First-principles data

At the r²SCAN level, Ag₂HfSO₆ [Fm-3m, cubic] (at 5 GPa) (remark: doubtful) shows a harmonic average of the effective mass of holes over crystal directions of 3.656 m₀.
According to r²SCAN, SrRh2SiGe [P4/nmm] has a calculated band-gap energy of 0.00 eV.
According to mBEEF, TaNi7 [I4/mmm] (on the lattice of TaPd7) has an electronic density of states near the Fermi level (within about 0.2 eV) of 0.852 states/eV per atom, a spin polarization ratio near the Fermi energy of -53.59 % and a maximum site-projected spin moment of 1.003 μ_B.
According to LDA, Mo2CrPdN [P4/mmm] has an E_f of -0.34 eV/atom.
At the r²SCAN level, BaLa₂PdO₅ [P4/mbm, tetragonal] shows a calculated band-gap energy of 2.77 eV.
According to PBEsol, Ba₅Bi₂OTe [P4/mmm, tetragonal] has a harmonic average of the effective mass of holes over crystal directions of 0.155 m₀, a Hill shear modulus of 19.11 GPa, a Young's modulus E in the Hill approximation of 48.30 GPa, a C11 of 66.71 GPa and a C12 of 20.96 GPa.
At the LDA level, K2NiF4-type Ca₂GeO₄ (-0.75% biaxial strain parallel to (001)) shows a calculated lowest direct bandgap of 4.000 eV.
At the HSE06 level, Rh4PtSi2 [R-3m] shows a K0 of 225 GPa.